Computed values

When an O atom (in a molecule with no bond to the surface; bonded to H and S; donating an H bond to O) of intact adsorbed MeSO3H on α-cristobalite SiO2(101) with 2.4 OSiMe3 and 2.4 OH per nm² (coverage 0.61 per nm²) is calculated with HSE06 ΔSCF on r²SCAN+rVV10 geometries (remark: its lab check passed, but had no case like this; one of several forms of this termination), the O 1s binding energy (referenced to the vacuum level of the adsorbate-free surface, calibrated to one measured line) is 538.51 eV and the XPS chemical shift of O 1s from the substrate component is 1.28 eV.
We ran r²SCAN ΔSCF on r²SCAN+rVV10 geometries on a surface O atom (bonded to 3 Zr, and to Zn of the adsorbate; 1.9 Å below the adsorbate-free surface's top heavy atom) beside the adsorbed product of the step O-H* + ZnEt2 → O-ZnEt* + C2H6 on hydroxyl-terminated monoclinic ZrO₂ (-111) (terminal OH: 2.3 nm⁻², bridging OH: 2.3 nm⁻², H₂O: 2.3 nm⁻²) (0.75 nm⁻² coverage) (remark: its lab check passed, but had no case like this; the product may have lower forms) and found that its O 1s binding energy (referenced to the vacuum level of the adsorbate-free surface, calibrated to one measured line) is 534.37 eV, its XPS chemical shift of O 1s from the substrate component is -0.13 eV, its initial-state contribution to the substrate-referenced oxygen 1s binding-energy shift is -0.25 eV and its final-state relaxation term in BE(O 1s) − BE(substrate O 1s) is 0.12 eV.
We ran HSE06 ΔSCF on r²SCAN+rVV10 geometries on an O atom (bonded to H and C; donating an H bond to O) of intact adsorbed hexafluoroacetylacetone (enol) on fluorinated ZnO(10-10) surface of wurtzite, 11.9 F per nm² (0.75 nm⁻² coverage) (remark: its lab check passed, but had no case like this; the surface is metastable, as it has a lower form; at best metastable, as a reacted form is lower; a bond of the surface opens; less sure, as electrons probably drifted into a level that the hole pulls down) and found that its O 1s binding energy (referenced to the vacuum level of the adsorbate-free surface, calibrated to one measured line) is 541.05 eV and its XPS chemical shift of O 1s from the substrate component is 3.81 eV.
When a surface O atom (bonded to H and In, and to In of the adsorbate; 0.8 Å above the adsorbate-free surface's top heavy atom) beside the adsorbed product of the step O-InMe2* + H2O2 → O-InMe(OMe)* + H2O (earlier: InMe3 binds at O-H and loses Me as CH4) on bixbyite (Ia-3) In₂O₃ with a hydroxylated (111) face carrying bridging OH at an areal density of 3.4 nm⁻² (0.56 nm⁻² coverage) is calculated with PBEsol ΔSCF on r²SCAN+rVV10 geometries (remark: its lab check passed, but had no case like this; the product may have lower forms), the O 1s binding energy (referenced to the vacuum level of the adsorbate-free surface, calibrated to one measured line) is 535.94 eV and the XPS chemical shift of O 1s from the substrate component is 1.89 eV.
When a surface O atom (bonded to H, and to Si of the adsorbate; 2.0 Å above the adsorbate-free surface's top heavy atom) beside reacted SiH3(NEt2) (split into C4H11NSi (on Ir and O), OH (with O from the slab, with no bond to the surface) and H (on Ir)) on Ir(111) surface with a 1/4 ML (2×2) oxygen overlayer in fcc hollow sites (0.98 nm⁻² coverage) is calculated with PBEsol ΔSCF on r²SCAN+rVV10 geometries (remark: its lab check passed, but had no case like this; other products may be lower), the O 1s core-level binding energy relative to EF (calibrated against one experimental peak) is 531.32 eV.
We ran PBEsol ΔSCF on r²SCAN+rVV10 geometries on an O atom (in C6MoO5; bonded to C, and to Ti of the surface) of reacted Mo(CO)6 (split into C6MoO5 (on Si and Ti) and O (on Si and Ti)) on clean (001)-oriented C54 TiSi₂ surface (0.64 nm⁻² coverage) (remark: its lab check passed, but had no case like this; the thin slab distorts; the surface is metastable, as it has a lower form; other products may be lower) and found that its O 1s core-level binding energy relative to EF (calibrated against one experimental peak) is 533.16 eV.
When a surface O atom (bonded to 2 Hf, and to Si of the adsorbate; 0.1 Å below the adsorbate-free surface's top heavy atom) beside intact adsorbed SiCl4 on surface-hydroxylated m-HfO₂(001) (7.6 OH_br/nm²) (0.95 nm⁻² coverage) is calculated with r²SCAN ΔSCF on r²SCAN+rVV10 geometries (remark: its lab check passed, but had no case like this), the O 1s binding energy (referenced to the vacuum level of the adsorbate-free surface, calibrated to one measured line) is 536.53 eV, the XPS chemical shift of O 1s from the substrate component is 1.23 eV, the initial-state contribution to the substrate-referenced oxygen 1s binding-energy shift is 0.71 eV and the final-state relaxation term in BE(O 1s) − BE(substrate O 1s) is 0.52 eV.
We ran HSE06 ΔSCF on r²SCAN+rVV10 geometries on a surface O atom (bonded to H and Si, and to Al of the adsorbate; donating an H bond to N; 0.1 Å below the adsorbate-free surface's top heavy atom) beside intact adsorbed AlMe3 on β-Si₃N₄(0001) surface with 6.0 OH and 6.0 NH groups per nm² (0.67 nm⁻² coverage) (remark: its lab check passed, but had no case like this; the surface is metastable, as it has a lower form) and found that its O 1s binding energy (referenced to the vacuum level of the adsorbate-free surface, calibrated to one measured line) is 538.43 eV.
When a surface O atom (bonded to 2 H and Ta; donating an H bond to O; 2.0 Å below the adsorbate-free surface's top heavy atom) beside reacted SiCl4 (split into Cl3Si (on O) and Cl (with no bond to the surface)) on amorphous Ta2O5 with 4.7 OH per nm² (coverage 0.79 per nm²) is calculated with PBEsol ΔSCF on r²SCAN+rVV10 geometries (remark: its lab check passed, but had no case like this; one small patch, and a learned potential made the glass; the surface is metastable, as it has a lower form; other products may be lower), the O 1s binding energy (referenced to the vacuum level of the adsorbate-free surface, calibrated to one measured line) is 538.74 eV and the XPS chemical shift of O 1s from the substrate component is 3.40 eV.
When an O atom (bonded to 1 Al at 1.86 Å and 2 Hf at 2.03 to 2.08 Å; 3.1 Å from the defect's centre; 2.0 Å into the monoclinic HfO2(001) from the electrode's outer plane) at Si on Ti's site (in the electrode's outer plane) in a stack of Ti₃AlC(001)/m-HfO₂(001)/Ti₃AlC(001) MIM structure is calculated with LAK ΔSCF on r²SCAN geometries (remark: atoms' shifts narrowly missed their lab check; one small model of the interface; atoms move off their sites; the stack's own moments are left out; the oxide's binding energies are probably too high), the Fermi-level-referenced O 1s binding energy (calibrated with one measured line) is 531.04 eV.
We ran PBEsol ΔSCF on r²SCAN geometries on an O atom (bonded to 1 W at 2.10 Å and 2 Hf at 2.13 to 2.17 Å; 2.5 Å from the defect's centre; 2.2 Å into the monoclinic HfO2(010) from the electrode's outer plane) at an O vacancy (3.9 Å into the monoclinic HfO2(010) from the electrode's outer plane) in a stack of monoclinic HfO2(010) between W(110) electrodes with 5.6 more O per nm² (remark: atoms' shifts narrowly missed their lab check; one small model of the interface; includes a wider rearrangement of the stack; the oxide's binding energies are probably too high) and found that its Fermi-level-referenced O 1s binding energy (calibrated with one measured line) is 530.25 eV.
When a surface O atom (bonded to H and 2 Al, and to Al of the adsorbate; 0.1 Å above the adsorbate-free surface's top heavy atom) beside the adsorbed product of the step O-H* + O-AlBr2* → (O)2AlBr* + HBr (earlier: AlBr3 monomer binds at O-H and loses Br as HBr) on hydroxylated α-Al₂O₃(0001) (15.3 bridging OH/nm²) (0.73 nm⁻² coverage) is calculated with PBEsol ΔSCF on r²SCAN+rVV10 geometries (remark: its lab check passed, but had no case like this; the product may have lower forms), the O 1s binding energy (referenced to the vacuum level of the adsorbate-free surface, calibrated to one measured line) is 536.99 eV and the XPS chemical shift of O 1s from the substrate component is 2.65 eV.
We ran r²SCAN ΔSCF on the mean line of the regular O atoms 3 to 5.5 Å from the metal in the amorphous HfO2 in a stack of metal-insulator-metal stack (amorphous HfO₂, TiN(111) electrodes, O excess of 5.2 atoms/nm²) (remark: one small model of the interface; the stack has a lower, rebuilt form; the oxide's binding energies are probably too high) and found that its Fermi-level-referenced O 1s binding energy (calibrated with one measured line) is 531.85 eV.
We ran r²SCAN ΔSCF on r²SCAN+rVV10 geometries on a surface O atom (bonded to H and Sn, and to In of the adsorbate; donating an H bond to O; 0.1 Å above the adsorbate-free surface's top heavy atom) beside the adsorbed product of the step O-H* + InMe3 → O-InMe2* + CH4 on SnO₂(110) (rutile), hydroxylated, with 4.7 terminal OH/nm² and 4.7 bridging OH/nm² (0.78 nm⁻² coverage) (remark: its lab check passed, but had no case like this; the product may have lower forms) and found that its O 1s binding energy (referenced to the vacuum level of the adsorbate-free surface, calibrated to one measured line) is 537.10 eV, its XPS chemical shift of O 1s from the substrate component is 1.10 eV, its initial-state contribution to the substrate-referenced oxygen 1s binding-energy shift is 0.19 eV and its final-state relaxation term in BE(O 1s) − BE(substrate O 1s) is 0.91 eV.
When an O atom (bonded to 3 Ti at 1.99 to 2.36 Å and 1 Hf at 2.10 Å; 2.2 Å from the defect's centre; 1.2 Å outside the electrode's outer plane that the polarization points towards) at interstitial F (2.4 Å into the orthorhombic Hf0.5Zr0.5O2 from the electrode's outer plane that the polarization points towards) in a stack of o-Hf₀.₅Zr₀.₅O₂ layer with TiN(111) contacts on both sides and a surplus of 5.6 O atoms per nm² is calculated with LAK ΔSCF on r²SCAN geometries (remark: atoms' shifts narrowly missed their lab check; one small model of the interface; the oxide has a head-to-head domain wall; the oxide's binding energies are probably too high), the Fermi-level-referenced O 1s binding energy (calibrated with one measured line) is 531.22 eV.
We ran HSE06 ΔSCF on r²SCAN+rVV10 geometries on an O atom (bonded to Mo, and to In of the surface; one of 2 alike) of intact adsorbed MoO2Cl2 on bare InP(110) surface (0.68 nm⁻² coverage) (remark: its lab check passed, but had no case like this; less sure, as electrons probably drifted into a level that the hole pulls down) and found that its O 1s binding energy (referenced to the vacuum level of the adsorbate-free surface, calibrated to one measured line) is 535.80 eV.
When a surface O atom (bonded to Zn and Ga, and to Sn of the adsorbate; 0.5 Å below the adsorbate-free surface's top heavy atom) beside the adsorbed product of the step O-Sn(iPr)(NMe2)2* + H2O → O-Sn(iPr)(NMe2)(OH)* + HNMe2 (earlier: Sn(iPr)(NMe2)3 binds at O-H and loses NMe2 as HNMe2) on OH-terminated amorphous InGaZnO₄ (6.9 OH nm⁻²) (0.86 nm⁻² coverage) is calculated with PBEsol ΔSCF on r²SCAN+rVV10 geometries (remark: its lab check passed, but had no case like this; one small patch, and a learned potential made the glass; the surface is metastable, as it has a lower form; the product may have lower forms), the O 1s binding energy (referenced to the vacuum level of the adsorbate-free surface, calibrated to one measured line) is 534.88 eV and the XPS chemical shift of O 1s from the substrate component is 0.23 eV.
We ran PBEsol ΔSCF on r²SCAN+rVV10 geometries on an O atom (bonded to H and C, and to Si of the surface) of intact adsorbed tBuOH on clean NiSi(010) slab (Miller indices referred to the Pnma cell with b shortest) (0.89 nm⁻² coverage) (remark: its lab check passed, but had no case like this; the thin slab distorts; the surface is metastable, as it has a lower form) and found that its O 1s core-level binding energy relative to EF (calibrated against one experimental peak) is 533.68 eV.
We ran PBEsol ΔSCF on r²SCAN+rVV10 geometries on an O atom (bonded to C and Si; O-C 1.47 Å, O-Si 1.66 Å) of intact adsorbed Si(OEt)4 on clean Al(111) (0.91 nm⁻² coverage) (remark: its lab check passed, but had no case like this; the hole is probably overscreened in this small cell) and found that its O 1s core-level binding energy relative to EF (calibrated against one experimental peak) is 533.57 eV.
When a surface O atom (bonded to H and 2 Ti; level with the adsorbate-free surface's top heavy atom) beside reacted acetylacetone (enol) (split into C5H7O2 (on Ti) and H (on O)) on TiO₂(110) (rutile, clean surface) (0.87 nm⁻² coverage) is calculated with r²SCAN ΔSCF on r²SCAN+rVV10 geometries (remark: other products may be lower), the O 1s binding energy (referenced to the vacuum level of the adsorbate-free surface, calibrated to one measured line) is 537.28 eV, the XPS chemical shift of O 1s from the substrate component is 1.22 eV, the initial-state contribution to the substrate-referenced oxygen 1s binding-energy shift is 0.00 eV and the final-state relaxation term in BE(O 1s) − BE(substrate O 1s) is 1.22 eV.
When a surface O atom (bonded to H and Ga, and to Ga of the adsorbate; donating an H bond to O; 0.5 Å below the adsorbate-free surface's top heavy atom; one of 2 alike) beside the adsorbed product of the step O-H* + O-GaMe2* → (O)2GaMe* + CH4 (earlier: GaMe3 binds at O-H and loses Me as CH4) on hydroxylated (010) surface of β-Ga₂O₃ with OH densities of 5.8 nm⁻² (terminal) and 5.8 nm⁻² (bridging) (0.73 nm⁻² coverage) is calculated with HSE06 ΔSCF on r²SCAN+rVV10 geometries (remark: its lab check passed, but had no case like this; the product may have lower forms), the O 1s binding energy (referenced to the vacuum level of the adsorbate-free surface, calibrated to one measured line) is 536.42 eV and the XPS chemical shift of O 1s from the substrate component is 0.67 eV.
We ran PBEsol ΔSCF on r²SCAN+rVV10 geometries on an O atom (in C5HF6O2; bonded to C, and to Mg of the surface; accepting an H bond from O; one of 2 alike) of reacted hexafluoroacetylacetone (enol) (split into C5HF6O2 (on Mg) and H (on O)) on bare MgO(100) surface (0.71 nm⁻² coverage) (remark: its lab check passed, but had no case like this; other products may be lower; less sure, as electrons probably drifted into a level that the hole pulls down) and found that its O 1s binding energy (referenced to the vacuum level of the adsorbate-free surface, calibrated to one measured line) is 536.42 eV and its XPS chemical shift of O 1s from the substrate component is 2.38 eV.
We ran RPBE ΔSCF on r²SCAN+rVV10 geometries on an O atom (bonded to 3 Cu of the surface) of the adsorbed product of the step OH* → O* + H* (earlier: OH is adsorbed alone) on bare Cu(111) (coverage 1.14 per nm²) (remark: the product may have lower forms) and found that its O 1s core-level binding energy relative to EF (calibrated against one experimental peak) is 528.79 eV.
When an O atom (in C11H10Co2O5; bonded to C, and to 2 W of the surface) of the adsorbed product of the step CCTBA → CO* + C11H10Co2O5* (CCTBA dissociates at its Co-C bond) on clean W(110) (0.88 nm⁻² coverage) is calculated with PBEsol ΔSCF on r²SCAN+rVV10 geometries (remark: its lab check passed, but had no case like this; the product may have lower forms), the O 1s core-level binding energy relative to EF (calibrated against one experimental peak) is 531.63 eV.
When an O atom (bonded to C; one of 5 alike) of intact adsorbed Mo(CO)6 on bare GaN(10-10) surface (1.01 nm⁻² coverage) is calculated with HSE06 ΔSCF on r²SCAN+rVV10 geometries (remark: its lab check passed, but had no case like this), the O 1s binding energy (referenced to the vacuum level of the adsorbate-free surface, calibrated to one measured line) is 538.54 eV.
When a surface O atom (bonded to 3 Ru, and to W of the adsorbate; 0.1 Å above the adsorbate-free surface's top heavy atom) beside intact adsorbed WCl5 on (0001) face of ruthenium with 25% of its hcp hollows filled by oxygen in a 2×2 superstructure (0.99 nm⁻² coverage) is calculated with RPBE ΔSCF on r²SCAN+rVV10 geometries (remark: its lab check passed, but had no case like this), the O 1s core-level binding energy relative to EF (calibrated against one experimental peak) is 531.14 eV.